Calculated properties

Ag3Zn(111) in Pm-3m, #221, film thickness 9.2 Å by PBEsol (remark: doubtful) => density of states within about 0.2 eV of the Fermi level 0.341 states/eV per atom
TaNbN2(11-20) in P-6m2, #187, film thickness 7.4 Å by PBE => density of states within about 0.2 eV of the Fermi level 0.545 states/eV per atom
TiCo2Mn in Fm-3m, (110) surface, 8.0 Å film by LDA => density of states within about 0.2 eV of the Fermi level 0.712 states/eV per atom, largest spin moment on one atom 2.958 μB
AuAgAl in R3m, (11-20) surface, 7.4 Å film by RPBE => density of states within about 0.2 eV of the Fermi level 0.301 states/eV per atom
ZrTiSi4(001) in P2/c, #13, film thickness 8.5 Å by PBEsol => density of states within about 0.2 eV of the Fermi level 0.555 states/eV per atom
ZnPt, thin film exposing the (001) face, thickness: approx. 7 Å by PBE (remark: doubtful) => density of states within about 0.2 eV of the Fermi level 0.369 states/eV per atom
orthorhombic PtSi in Pnma, (100) surface, 11.1 Å film by PBEsol => density of states within about 0.2 eV of the Fermi level 0.293 states/eV per atom
Al, (111) film, about 9 Å thick by r2SCAN => density of states within about 0.2 eV of the Fermi level 0.435 states/eV per atom